formula, case, method, remark, ¹⁷O quadrupole coupling C_Q (eQV_zz/h) [MHz]
"amorphous mixed oxide of indium, gallium and zinc in the atomic proportions 1:4:1", "O atom (bonded to 3 Ga; 2.95 Å from the defect) at an O vacancy with one H 2.6 Å away (charge -1; as H on metal; the missing O was bonded to 1 In and 2 Ga; the metals nearest to the vacant site are Ga at 1.4 Å, In at 1.9 Å, Ga at 2.1 Å, Zn at 3.1 Å and Ga at 3.4 Å)", LAK on r2SCAN geometries, "such values missed their lab check; a learned potential made the glass; metals trap two of the electrons, and in HSE06 such forms are almost never as stable as charge +1", 5.80